AuCu2Hg (I-4m2)
functional: BEEF-vdW
electronic density of states near the Fermi level (within about 0.2 eV): 0.296 states/eV per atom
avg. Fermi velocity v_F: 12.14 10⁵ m/s

tetragonal antimony(III) telluride (Sb2Te3) (I4_1md, tetragonal)
functional: GGA-PBEsol
electronic density of states near the Fermi level (within about 0.2 eV): 0.208 states/eV per atom